Compound  Symmetry  Theory  Result
CaZn3Ga  I4mm  r2SCAN  volume 18.7 Å³ per atom
PdNiHf2  #12  r2SCAN  electrons per atom (filled shells, Hf 5d) 3.0; band centre from the Fermi level (filled shells, Hf 5d) -2.55 eV; electrons per atom (filled shells, Ni 3d) 8.7; band centre from the Fermi level (filled shells, Ni 3d) -2.65 eV; electrons per atom (filled shells, Pd 4d) 9.2; band centre from the Fermi level (filled shells, Pd 4d) -4.12 eV
Sc4GeAs2Se  #10  r2SCAN  states at the Fermi level per eV per atom of its element (Sc 3d) 0.19; states at the Fermi level per eV per atom of its element (Ge 4s) 0.001; states at the Fermi level per eV per atom of its element (Ge 4p) 0.23; states at the Fermi level per eV per atom of its element (As 4s) 0.001; states at the Fermi level per eV per atom of its element (As 4p) 0.075; states at the Fermi level per eV per atom of its element (Se 4p) 0.030
SnHfSrRaO6  #216  r2SCAN  volume 14.2 Å³ per atom
FeH3  #221  r2SCAN  net moment 0.00 μB per atom
InNi3Y3  #63  r2SCAN  resistivity times mean free path along worst axis 27.3 ×10⁻¹⁶ Ω m²
CuSbAsO6  C2/c  r2SCAN  elastic constant (C11) 311 GPa; elastic constant (C12) 148 GPa; elastic constant (C13) 53.9 GPa; elastic constant (C22) 268 GPa; elastic constant (C23) 29.8 GPa; elastic constant (C33) 150 GPa
MnAgNaTe3  #11  r2SCAN+rVV10  resistivity times mean free path along worst axis 107 ×10⁻¹⁶ Ω m²; spin polarisation of current 55 %
NaGaSe2O6  #62  r2SCAN  electron density of states mass 0.78 m_e; effective density of conduction states at 300 K 1.7e+19 per cm³; distance to the next conduction band 0.11 eV; hole mass 2.4 m_e; hole density of states mass 4.9 m_e; effective density of valence states at 300 K 2.7e+20 per cm³
Sc2Ga  P63/mmc  r2SCAN  volume 20.3 Å³ per atom
ZrBaSb2  #166  r2SCAN+rVV10  quadrupole coupling size (Zr) 10.0 MHz; highest NQR line (Zr) 3.00 MHz; field gradient Vzz (Sb) -2.73 ×10²¹ V/m²; field gradient's asymmetry (Sb) 0.00; quadrupole coupling size (Sb) 35.8 MHz; highest NQR line (Sb) 10.7 MHz
Ga3Bi5Cl12  #167  r2SCAN+rVV10 shifted to the HSE06 gap  computed onset above band gap 0.06 eV; onset of direct absorption at 10 per μm 2.50 eV; direct absorption at 589 nm 0.00 per μm; efficiency of an ideal solar cell 0.5 μm thick by direct absorption 12.3 %
NiAu2Sb6  P-31m  r2SCAN+rVV10  computed band gap 0.00 eV
RbYbF3  Pm-3m  r2SCAN  computed band gap 0.00 eV
Ba3TiNb4O15  P4bm  HSE06  computed band gap 3.83 eV
SnIn2PtIr2Y3  #38  r2SCAN  energy of formation -0.93 eV per atom